When BaIr2In5 (Immm) is calculated with GGA-PBEsol, the V/N is 23.6 Å^3/atom. We ran HSE on GaCuBe₂S₄ (I4̄2m) and found that its V/N is 16.5 Å^3/atom.